PET-MAD-S 1.6 (machine-learned potential) run on LiTaNCl (P-6m2) finished: heat of formation = -1.00 eV/atom
PBEsol run on MnCrNi₂As₂ (Pm), superlattice period 2 + 2 finished: heat of formation = -0.17 eV/atom
PBEsol+D3(BJ) run on Ga3SbPAs (Pm), 2 + 2 superlattice finished: heat of formation = -0.19 eV/atom
PBEsol run on Ni₂MnFe (P-6m2), superlattice period 4 + 4 finished: heat of formation = 0.03 eV/atom